1. bilayer of a-Al2O3 on top of a-InGa3Zn2O8, O atom (bonded to 4 Al at 1.89 to 2.13 Å; 2.6 Å from the defect's centre; 1.9 Å into the amorphous Al2O3 from the interface) at an O vacancy (charge 0; 1.9 Å into the amorphous Al2O3 from the interface) in a stack: r²SCAN ΔSCF on HSE06 geometries (remark: atoms' shifts narrowly missed their lab check; one small model of the interface) core-level O 1s binding-energy shift (relative to the same atom without the defect) 0.65 eV
2. low-cristobalite SiO2 (101) facet terminated by single silanols at 4.9/nm², O atom (in C5H14OSbSeSi; bonded to C and Sb; accepting an H bond from O) of the adsorbed product of the step O-Sb(OEt)2* + Se(SiMe3)2 → O-Sb(OEt)(Se(SiMe3))* + SiMe3(OEt) (earlier: Sb(OEt)3 binds at O-H and loses OEt as EtOH), adsorbed at a surface density of 0.61 × 10¹⁴ per cm²: HSE06 ΔSCF on r²SCAN+rVV10 geometries (remark: not checked against measurements; the product may have lower forms; less sure, as electrons probably drifted into a level that the hole pulls down) core-level O 1s binding-energy shift (relative to O bonded to C and Sb in gaseous Sb(OEt)3) 0.17 eV
3. bare, unpassivated (110) RuAl, O atom (bonded to C; O-C 1.15 Å; one of 2 alike) of intact adsorbed dicobalt hexacarbonyl tert-butylacetylene, adsorbed at a surface density of 1.00 × 10¹⁴ per cm²: r²SCAN ΔSCF on r²SCAN+rVV10 geometries (remark: not checked against measurements; partly dissociated, with a bond stretched by over 18%; at best metastable, as a reacted form is lower; a charge-transfer final state, so the main line may lie higher) core-level O 1s binding-energy shift (relative to O bonded to C in gaseous CCTBA, after adding the adsorbate-free surface's work function) -2.58 eV, final-state (screening) part of the O 1s shift (relative to O bonded to C in gaseous CCTBA, after adding the adsorbate-free surface's work function) -2.01 eV
4. non-crystalline In2O3, O atom (neighbours In at 2.00 Å (which has 4 O), In at 2.13 Å (6 O), In at 2.14 Å (6 O); 2.74 Å from the defect) at an O vacancy (charge +2; the missing O was bonded to 4 In; nearest metals In at 2.3 Å, In at 2.5 Å, In at 2.5 Å, In at 2.7 Å and In at 3.7 Å): LAK ΔSCF on r²SCAN geometries (remark: not checked against measurements; a learned potential made the glass; without the cell's charged background, about 0.2 eV higher per unit of positive charge) core-level O 1s binding-energy shift (relative to its element's mean in the defect-free film) 0.29 eV
5. monoclinic-phase (001) HfO2 on top of a-SiO2, O atom (bonded to 4 Hf at 2.09 to 2.26 Å; 2.1 Å from the defect's centre; 5.2 Å into the monoclinic HfO2 from the interface) at interstitial H (charge -1; 4.5 Å into the monoclinic HfO2 from the interface) in a stack: r²SCAN ΔSCF on HSE06 geometries (remark: atoms' shifts narrowly missed their lab check; one small model of the interface) core-level O 1s binding-energy shift (relative to the mean line inside the monoclinic HfO2 without the defect) -0.29 eV
6. bilayer of a-HfO2 on top of a-InGaZnO4, O atom (bonded to 3 Hf at 2.02 to 2.15 Å; 0.5 Å from the defect's centre; 2.3 Å into the amorphous HfO2 from the interface) at an O vacancy (charge +2; 1.9 Å into the amorphous HfO2 from the interface) in a stack: HSE06 ΔSCF (remark: atoms' shifts narrowly missed their lab check; one small model of the interface; includes a wider rearrangement of the stack; atoms move off their sites; the defect has rebonded away from its first site) core-level O 1s binding-energy shift (relative to the mean line inside the amorphous HfO2 without the defect) 0.49 eV
7. indium zinc oxide (amorphous, 1 In per 1 Zn), O atom (neighbours In at 2.11 Å (which has 5 O), In at 2.12 Å (6 O), In at 2.15 Å (4 O); 2.46 Å from the defect) at interstitial H (charge -1; as H on metal; nearest metals In at 1.9 Å, In at 2.0 Å, In at 2.6 Å, In at 3.2 Å and In at 3.5 Å): r²SCAN ΔSCF (remark: not checked against measurements; a learned potential made the glass; usually not the lowest form at this charge; without the cell's charged background, about 0.2 eV higher per unit of positive charge) core-level O 1s binding-energy shift (relative to its element's mean in the defect-free film) -0.42 eV
8. ZrO2/SiO2 on a (001)-oriented silicon substrate, O atom (bonded to 2 Si at 1.64 to 1.67 Å with an angle of 141°; 3.4 Å from the defect's centre; 1.0 Å into the amorphous SiO2 from the Si/SiO2 interface at the channel's upper face) at a Si dangling bond (backed by three Si) (charge 0; spin moment 1 μB; 0.6 Å into the Si from the Si/SiO2 interface at the channel's upper face) in a stack: r²SCAN ΔSCF on HSE06 geometries (remark: atoms' shifts narrowly missed their lab check; one small model of the interface; the mean of any spin-split line) core-level O 1s binding-energy shift (relative to the mean line inside the amorphous SiO2 on the channel's upper face without the defect) -0.67 eV